Computed values

We ran r2SCAN+rVV10 on Zr3Lu4O10SCl2 in Pm and found that its compression modulus is 79 GPa. We ran PBEsol on cubic spinel V2GaO4 and found that its compression modulus is 207 GPa. We ran r2SCAN on Cu2CdZrO4 (copper cadmium zirconium oxide) in P2/c and found that its compression modulus is 125 GPa. We ran r2SCAN+rVV10 on ScSbO4 in P2/c and found that its compression modulus is 201 GPa. When MnGaN2 in I-42d is calculated with r2SCAN, the compression modulus is 172 GPa. When V15RhB16 (vanadium rhodium boride) in Pmm2 is calculated with r2SCAN, the compression modulus is 287 GPa. When Hg3H5F5O3 in P21 is calculated with r2SCAN+rVV10, the compression modulus is 43 GPa. When Ru2Ge3 (ruthenium germanide) in Pbcn is calculated with r2SCAN, the compression modulus is 185 GPa. When V2Nb4CrSiO20 in P-4 is calculated with r2SCAN, the compression modulus is 46 GPa. When Sc6WO12 (scandium tungsten oxide) in R-3 is calculated with r2SCAN+rVV10, the compression modulus is 185 GPa. When HfRbAsSe in Pmmn is calculated with r2SCAN, the compression modulus is 31 GPa. We ran r2SCAN on Ba3Cu2O5 (barium copper oxide) in Immm and found that its compression modulus is 98 GPa.